According to PBE+U, SrNi2Nb2O9 (space group Aea2) has a magnetic moment per atom of 0.43 μB per atom.
According to r2SCAN, Hf3VO8 (space group Pmmm) has a magnetic moment per atom of 0.08 μB per atom.
At the LDA level, Co<sub>3</sub>Fe intermetallic (space group Pm-3m) shows a magnetic moment per atom of 1.80 μB per atom.
At the PBEsol level, WReS<sub>2</sub>Se<sub>2</sub> (space group P-6m2) (at 6 GPa) shows a magnetic moment per atom of 0.04 μB per atom.
According to HSE06, Cr<sub>2</sub>SbTe (space group P-6m2) (+2.4% biaxial strain in the (0001) plane, other dimensions held) has a magnetic moment per atom of 1.75 μB per atom.
At the rev-vdW-DF2 level, MnNiCl2I2 (space group Cm) (+0.8% uniaxial strain along [001]) shows a magnetic moment per atom of 1.16 μB per atom.
According to PBEsol, CuRu intermetallic (space group Pm-3m) (on the lattice of TiRu) has a magnetic moment per atom of 0.00 μB per atom.
According to PBEsol, MnFePd3Ni3 (space group P-4m2) (-2% biaxial strain in the (001) plane) has a magnetic moment per atom of 1.19 μB per atom.